[transition-state theory on optB88-vdW//r2SCAN+rVV10] amorphous SiO₂ with 4.1 OH per 100 Å² of surface, reaction [C2H2O2]H* + RuO4 → [C2H2O2]ORuO2(OH)* at a full inhibitor layer of acetic acid (bound by AcOH + OH* → C2H3O2* + H2O; 3.4 per nm²), less one molecule per cell,, 1.45 nm² cell, gas at 10 Pa (remark: not checked against measurements; one patch of a glass that a learned potential made; the slab has a lower form; with estimated vibrations): log10 of the net rate per site in s⁻¹, ignoring competing reactions (150 °C) = -9.1, log10 of the net rate per site in s⁻¹, ignoring competing reactions (250 °C) = -7.5, log10 of the net rate per site in s⁻¹, ignoring competing reactions (350 °C) = -6.3
[transition-state theory on rev-vdW-DF2//r2SCAN+rVV10] hydroxylated monoclinic ZrO₂(-111) with 4.5 bridging OH nm⁻², reaction [C6H6N]* + Ru(tmm)(CO)3 → [C6H6N]Ru(tmm)(CO)2* + CO (Ru(tmm)(CO)3 = tricarbonyl(trimethylenemethane)ruthenium) at a full inhibitor layer of aniline (bound by aniline + OH* → C6H6N* + H2O; 2.3 per nm²), 1.33 nm² cell, gas at 10 Pa (remark: not checked against measurements; an unconfirmed saddle; the separated products may be too high; with estimated vibrations): log10 of the net rate per site in s⁻¹, ignoring competing reactions (150 °C) = -16.5, log10 of the net rate per site in s⁻¹, ignoring competing reactions (250 °C) = -13.5, log10 of the net rate per site in s⁻¹, ignoring competing reactions (350 °C) = -11.4